According to r2SCAN+rVV10, a surface Rh atom (bonded to 9 Rh, and to Ge of the adsorbate; level with the adsorbate-free surface's top heavy atom) beside reacted GeCl4 (split into Ge (on Rh) and 4 × Cl (on Rh)) on bare (111)-oriented rhodium surface (coverage 1.01 × 10¹⁴ cm⁻²) (remark: other products may be lower) has a shortest bond length Rh-Rh of 2.63 Å, a longest bond length Rh-Rh of 2.74 Å and a bond length Rh-Ge (to the adsorbate) of 2.36 Å.